Computed values

Calculations on cubic perovskite BaPaO3 with r2SCAN yield a bulk over shear modulus of 2.24, a longitudinal sound speed of 5.10 km/s, a transverse sound speed of 2.70 km/s, a mean sound speed of 3.02 km/s, a Debye temperature of 342 K and a minimum lattice thermal conductivity of 0.85 W/(m K).
With r2SCAN, we obtain for Zr3Co2Al5 (space group P4/mbm) (remark: metallic, and in good metals electrons carry most of the heat) a bulk over shear modulus of 1.51, a longitudinal sound speed of 6.89 km/s, a transverse sound speed of 4.09 km/s, a mean sound speed of 4.53 km/s, a Debye temperature of 533 K and a minimum lattice thermal conductivity of 1.3 W/(m K).